Computed values

HSE06@PBE run on ZnK₆S₄ in P6₃mc, No. 186 finished: calculated smallest direct gap = 2.992 eV
DFT-r2SCAN run on SnBaCs₂I₆ in P4/m, No. 83 (remark: doubtful) finished: electron effective mass = 0.26 electron masses
DFT-r2SCAN run on SnWS₄ in Imma, No. 74, +0.5% [010] uniaxial strain finished: volume = 23.0 Å³ per atom
PBE+D3(BJ) run on Zn₃Cd₂MgO₆ in P3m1, No. 156 finished: calculated band gap = 0.27 eV